1. non-crystalline InGaZnO4 formed by cooling at 270 kelvin per picosecond, In atom (bonded to 5 O and 1 H; to 6 O without the defect; 1.93 Å from the defect) at an O vacancy holding two H (charge +2; as one H on metal and a hydroxyl; the missing O was bonded to 2 In and 2 Ga; nearest metals Ga at 1.8 Å, In at 2.0 Å, Ga at 2.4 Å, In at 2.6 Å and In at 3.7 Å): r2SCAN meta-GGA (remark: not checked against measurements; a learned potential made the glass; without the cell's charged background, about 0.2 eV higher per unit of positive charge; with the core hole its sign may differ) initial-state ΔBE(In 1s) vs. the In mean in the defect-free film 0.39 eV, change in the atom's initial-state In 1s binding energy on introducing the defect 0.84 eV